Computed values

## a-Ga-Zn-O (cation ratio Ga:Zn = 1:5), Zn atom (bonded to 4 O; 3.92 Å from the defect) at an O vacancy holding one H (charge +1; as H on metal; the missing O was bonded to 1 Ga and 2 Zn; nearest metals Ga at 1.9 Å, Zn at 2.0 Å, Zn at 2.6 Å, Zn at 2.8 Å and Zn at 2.9 Å)
r²SCAN results
remark: such values missed their lab check; a learned potential made the glass; includes a lasting rearrangement of the glass
zinc-67 quadrupolar coupling C_Q: -9.6 MHz
electric-field-gradient (EFG) asymmetry η: 0.57

## a-Ga-Zn-O (cation ratio Ga:Zn = 2:1), Zn atom (bonded to 4 O; 4.00 Å from the defect) (the higher in coupling of 2 such) at an O vacancy (charge 0; the missing O was bonded to 3 Ga; nearest metals Ga at 1.4 Å, Ga at 1.6 Å, Ga at 2.3 Å, Ga at 3.4 Å and Zn at 3.4 Å)
r²SCAN results
remark: such values missed their lab check; a learned potential made the glass
zinc-67 quadrupolar coupling C_Q: -11.9 MHz
electric-field-gradient (EFG) asymmetry η: 0.46

## a-In–Ga–Zn–O with cation ratio In:Ga:Zn = 1:3:2, Zn atom (bonded to 4 O; to 5 O without the defect; 2.67 Å from the defect) at an O vacancy holding two H (charge 0; as two H on metals; the missing O was bonded to 2 In, 1 Ga and 1 Zn; nearest metals In at 1.6 Å, Ga at 1.8 Å, Zn at 2.7 Å, In at 3.3 Å and Ga at 3.8 Å)
r²SCAN results
remark: such values missed their lab check; a learned potential made the glass; the structure isn't a minimum in HSE06; includes a lasting rearrangement of the glass
zinc-67 quadrupolar coupling C_Q: 29.3 MHz
electric-field-gradient (EFG) asymmetry η: 0.14

## a-InGaZnO4 model prepared by cooling at 3 K/ps, Zn atom (neighbours O at 1.97, 2.05, 2.14 and 2.32 Å; H at 1.65 Å; nearest metal Zn at 2.70 Å; 1.65 Å from the defect) at interstitial H (charge -1; as H on metal; nearest metals Zn at 1.6 Å, Zn at 1.8 Å, Ga at 3.0 Å, Zn at 3.4 Å and Zn at 3.4 Å)
LAK on r2SCAN geometries results
remark: such values missed their lab check; a learned potential made the glass; usually not the lowest form at this charge; includes a lasting rearrangement of the glass
zinc-67 quadrupolar coupling C_Q: 21.2 MHz
electric-field-gradient (EFG) asymmetry η: 0.67

## a-In–Ga–Zn–O with cation ratio In:Ga:Zn = 2:1:1, Zn atom (bonded to 4 O at 1.88 to 2.02 Å), quenched sample no. 3, free of defects
r2SCAN with semicore states results
remark: such values missed their lab check; a learned potential made the glass
zinc-67 quadrupolar coupling C_Q: 22.4 MHz

## amorphous In-Ga-Zn oxide (In:Ga:Zn = 1:3:6), Zn atom (bonded to 4 O; 3.37 Å from the defect) at an O vacancy (charge +2; the missing O was bonded to 1 In and 3 Zn; nearest metals Zn at 2.2 Å, In at 2.4 Å, Zn at 2.8 Å, Ga at 3.0 Å and Zn at 3.0 Å)
HSE06 on r2SCAN geometries results
remark: such values missed their lab check; a learned potential made the glass
zinc-67 quadrupolar coupling C_Q: -15.6 MHz

## a-Ga-Zn-O (cation ratio Ga:Zn = 1:1), Zn atom (bonded to 4 O at 1.92 to 2.02 Å), quenched sample no. 1, free of defects
r2SCAN with semicore states results
remark: such values missed their lab check; a learned potential made the glass
zinc-67 quadrupolar coupling C_Q: 10.9 MHz

## a-In-Zn-O (cation ratio In:Zn = 1:5), Zn atom (bonded to 4 O; 3.60 Å from the defect) at an O vacancy holding one H (charge -1; as H on metal; the missing O was bonded to 4 Zn; nearest metals Zn at 1.8 Å, Zn at 1.9 Å, Zn at 2.2 Å, Zn at 2.8 Å and Zn at 3.4 Å)
LAK on r2SCAN geometries results
remark: such values missed their lab check; a learned potential made the glass; it may ionize in a larger cell; metals trap two of the electrons, and in HSE06 such forms are almost never as stable as charge +1
zinc-67 quadrupolar coupling C_Q: 22.0 MHz

## a-In–Ga–Zn–O with cation ratio In:Ga:Zn = 1:1:4, Zn atom (bonded to 4 O at 1.97 to 2.00 Å), quenched sample no. 4, free of defects
r2SCAN with semicore states results
remark: such values missed their lab check; a learned potential made the glass
zinc-67 quadrupolar coupling C_Q: 23.1 MHz

## a-In–Ga–Zn–O with cation ratio In:Ga:Zn = 5:1:3, Zn atom (neighbours O at 1.83, 1.84 and 2.04 Å; nearest metal In at 2.90 Å; 2.4 Å from the defect) at an O vacancy (charge +2; the missing O was bonded to 1 Ga and 2 Zn; nearest metals Zn at 2.4 Å, Zn at 2.5 Å, Ga at 2.7 Å, In at 2.9 Å and Ga at 3.4 Å)
r²SCAN results
remark: such values missed their lab check; a learned potential made the glass; the sign means little, as η is near 1
zinc-67 quadrupolar coupling C_Q: 46.1 MHz
electric-field-gradient (EFG) asymmetry η: 1

## a-In-Zn-O (cation ratio In:Zn = 1:1), Zn atom (bonded to 4 O at 1.91 to 1.97 Å), quenched sample no. 4, free of defects
r²SCAN results
remark: such values missed their lab check; a learned potential made the glass
zinc-67 quadrupolar coupling C_Q: 23.9 MHz
electric-field-gradient (EFG) asymmetry η: 0.77

## a-In–Ga–Zn–O with cation ratio In:Ga:Zn = 5:1:6, Zn atom (bonded to 4 O; 3.15 Å from the defect) at an O vacancy (charge +2; the missing O was bonded to 2 In and 2 Zn; nearest metals Zn at 2.3 Å, In at 2.4 Å, Zn at 2.5 Å, In at 2.6 Å and Zn at 3.0 Å)
HSE06 on r2SCAN geometries results
remark: such values missed their lab check; a learned potential made the glass
zinc-67 quadrupolar coupling C_Q: 29.1 MHz

## a-In-Zn-O (cation ratio In:Zn = 1:3), Zn atom (bonded to 4 O; 3.27 Å from the defect) at an O vacancy (charge 0; the missing O was bonded to 2 In and 2 Zn; nearest metals In at 1.4 Å, Zn at 2.1 Å, In at 2.7 Å, Zn at 3.2 Å and Zn at 3.3 Å)
HSE06 on r2SCAN geometries results
remark: such values missed their lab check; a learned potential made the glass; includes a lasting rearrangement of the glass
zinc-67 quadrupolar coupling C_Q: -27.0 MHz

## a-In-Zn-O (cation ratio In:Zn = 2:1), Zn atom (bonded to 4 O at 1.91 to 2.08 Å), quenched sample no. 2, free of defects
HSE06 on r2SCAN geometries results
remark: such values missed their lab check; a learned potential made the glass; the sign means little, as η is near 1
zinc-67 quadrupolar coupling C_Q: -16.0 MHz

## a-In–Ga–Zn–O with cation ratio In:Ga:Zn = 2:1:3, Zn atom (bonded to 4 O; 3.74 Å from the defect) at an O vacancy holding one H (charge +1; as H on metal; the missing O was bonded to 1 In and 2 Zn; nearest metals Zn at 2.0 Å, Zn at 2.2 Å, In at 2.5 Å, Zn at 3.0 Å and In at 3.1 Å)
HSE06 on r2SCAN geometries results
remark: such values missed their lab check; a learned potential made the glass
zinc-67 quadrupolar coupling C_Q: 12.5 MHz

## a-In–Ga–Zn–O with cation ratio In:Ga:Zn = 1:4:1, Zn atom (bonded to 5 O; 3.47 Å from the defect) at an O vacancy (charge 0; the missing O was bonded to 3 Ga; nearest metals Ga at 1.5 Å, Ga at 1.7 Å, Ga at 2.3 Å, Ga at 3.1 Å and Zn at 3.1 Å)
HSE06 on r2SCAN geometries results
remark: such values missed their lab check; a learned potential made the glass
zinc-67 quadrupolar coupling C_Q: -15.9 MHz

## a-In–Ga–Zn–O with cation ratio In:Ga:Zn = 4:1:1, Zn atom (bonded to 5 O at 1.90 to 2.48 Å), quenched sample no. 4, free of defects
r²SCAN results
remark: such values missed their lab check; a learned potential made the glass
zinc-67 quadrupolar coupling C_Q: 39.4 MHz
electric-field-gradient (EFG) asymmetry η: 0.70

## a-In–Ga–Zn–O with cation ratio In:Ga:Zn = 3:1:2, Zn atom (bonded to 4 O at 1.90 to 1.94 Å), quenched sample no. 5, free of defects
HSE06 on r2SCAN geometries results
remark: such values missed their lab check; a learned potential made the glass
zinc-67 quadrupolar coupling C_Q: 13.6 MHz

## a-In–Ga–Zn–O with cation ratio In:Ga:Zn = 2:1:2, Zn atom (bonded to 4 O; to 5 O without the defect; 2.44 Å from the defect) at an O vacancy (charge +2; the missing O was bonded to 2 In, 1 Ga and 1 Zn; nearest metals Ga at 2.1 Å, Zn at 2.4 Å, In at 2.4 Å, In at 2.6 Å and Ga at 3.2 Å)
HSE06 on r2SCAN geometries results
remark: such values missed their lab check; a learned potential made the glass
zinc-67 quadrupolar coupling C_Q: 18.3 MHz

## amorphous In-Ga-Zn oxide (In:Ga:Zn = 1:1:2), Zn atom (bonded to 4 O; 3.69 Å from the defect) at an O vacancy (charge 0; the missing O was bonded to 2 Ga and 1 Zn; nearest metals Ga at 1.6 Å, Ga at 1.6 Å, Zn at 2.4 Å, Zn at 3.2 Å and Zn at 3.6 Å)
HSE06 on r2SCAN geometries results
remark: such values missed their lab check; a learned potential made the glass; the sign means little, as η is near 1
zinc-67 quadrupolar coupling C_Q: -24.5 MHz

## a-In–Ga–Zn–O with cation ratio In:Ga:Zn = 2:2:1, Zn atom (bonded to 4 O at 1.92 to 2.13 Å), quenched sample no. 8, free of defects
r2SCAN with semicore states results
remark: such values missed their lab check; a learned potential made the glass
zinc-67 quadrupolar coupling C_Q: 30.7 MHz

## a-In-Zn-O (cation ratio In:Zn = 1:2), Zn atom (bonded to 4 O at 1.95 to 2.00 Å) (the lower in coupling of 2 such), quenched sample no. 1, free of defects
LAK on r2SCAN geometries results
remark: such values missed their lab check; a learned potential made the glass
zinc-67 quadrupolar coupling C_Q: -13.5 MHz